* Y2Ni4CuGa3 (P-4m2, No. 115): DFT (r2SCAN) density of electronic states at ε_F 0.59 per eV per atom
* YCuBC (P4/nmm): DFT (r2SCAN) density of electronic states at ε_F 0.23 per eV per atom